At the harmonic transition-state theory on RPBE//rev-vdW-DF2 level, the reaction cyclo[C(CH3)(O)CHCHCHCHCH]* → PhMe* + O* on Mo(110) shows a base-10 logarithm of the forward reaction rate constant in s⁻¹ at 200 °C of 11.2, a base-10 logarithm of the forward reaction rate constant in s⁻¹ at 300 °C of 11.6, a base-10 logarithm of the forward reaction rate constant in s⁻¹ at 400 °C of 11.8 and a log10 of the reverse rate constant in s⁻¹ at 300 °C, per site at unit coverages of -5.1.